{"formula": "Pb3CdSe4", "sg": "P4/mmm", "case": "-1.5% uniaxial strain along [110]", "xc": "DFT-PBEsol", "volume [Å³ per atom]": 26.7}
{"formula": "orthorhombic ordered Mg0.25Hg0.75Se0.5Te0.5", "sg": "Cmm2", "case": "in the MgCd3Se2Te2 lattice", "xc": "DFT-PBEsol", "remark": "doubtful", "extinction coefficient at 589 nm": 1.334}
{"formula": "trigonal Ba3ScTi2O9", "sg": "P-3m1", "xc": "TM", "remark": "doubtful: it includes the strain energy of another functional's geometry", "energy of formation [eV per atom]": -3.20}
{"formula": "hexagonal Y3NiLiCuAl3", "sg": "P-62c", "case": "+0.8% (0001) biaxial strain", "xc": "DFT-PBEsol", "density of states within about 0.4 eV of the Fermi level [states/eV per atom]": 0.804, "energy relative to the unstrained cell [meV/atom]": 0.572, "mean in-plane stress, positive in tension [GPa]": 0.678}
{"formula": "rhombohedral SrB2S4", "sg": "R-3", "case": "+1% (0001) biaxial strain", "xc": "TASK", "calculated band gap [eV]": 4.01}
{"formula": "rhombohedral Tl3AsSe3 (thallium arsenic selenide)", "sg": "R3m", "case": "under uniaxial strain of +2.25% in the [1-100] direction, other dimensions fixed", "xc": "DFT-PBEsol", "remark": "doubtful", "mean electronic relative permittivity": 13.68, "long-wavelength refractive index (mean over directions)": 3.699, "experimental value": "unstrained Tl3AsSe3 (R3m): refractive index = 3.15 (single crystal, at 3390 nm, light polarisation listed as perpendicular, [100] acoustic wave)"}
{"formula": "tetragonal MnIr3Al2", "sg": "P4/mmm", "xc": "N12", "remark": "not the ground state", "density of states within about 0.2 eV of the Fermi level [states/eV per atom]": 0.406, "spin polarisation near the Fermi level [%]": 81.20, "largest spin moment on one atom [μB]": 3.476, "magnetocrystalline anisotropy (positive for an easy axis) [meV/atom]": -0.595, "magnetocrystalline anisotropy per volume (positive for an easy axis) [MJ/m³]": -7.070, "orbital moment of the most magnetic element [μB]": 0.067}
{"formula": "tetragonal Fr2CuCl5", "sg": "P4/mmm", "case": "-0.75% (001) biaxial strain", "xc": "DFT-r2SCAN", "strain normal to the (001) plane [%]": 0.573}
{"formula": "C7H6P2", "sg": "P21", "xc": "r2SCAN+D3(BJ)", "mean electron mass [electron masses]": 2.49}
{"formula": "tetragonal MoIrCo3Ni3", "sg": "P-4m2", "xc": "MACE-MPA-0 (machine-learned potential)", "lowest optical phonon at the zone centre (negative if imaginary) [cm⁻¹]": 107.1}
{"formula": "CoPdNi3", "sg": "Imm2", "xc": "MACE-MPA-0 (machine-learned potential)", "lowest optical phonon at the zone centre (negative if imaginary) [cm⁻¹]": 109.9}
{"formula": "trigonal Ba2ScAl3O8", "sg": "P3", "xc": "DFT-PBEsol", "lowest optical phonon at the zone centre (negative if imaginary) [cm⁻¹]": -65.53}
{"formula": "monoclinic ordered Sn0.2Si0.8C", "sg": "Cm", "xc": "DFT-PBEsol", "volume [Å³ per atom]": 11.3}
{"formula": "orthorhombic Ta3O8", "sg": "Pmma", "case": "uniaxial [010] strain of +1.5%", "xc": "SevenNet-l3i5 (machine-learned potential)", "energy relative to the unstrained cell [meV/atom]": 4.883, "uniaxial stress, positive in tension [GPa]": 7.429}
{"formula": "rhombohedral ordered K0.5Li0.5NbS3", "sg": "R3", "xc": "GLLB-SC", "mean electron mass [electron masses]": 1.32}
{"formula": "orthorhombic TlVF8", "sg": "Amm2", "case": "under uniaxial strain of +2% in the [001] direction, other dimensions fixed", "xc": "DFT-r2SCAN", "energy relative to the unstrained cell [meV/atom]": 0.595, "uniaxial stress, positive in tension [GPa]": 1.582}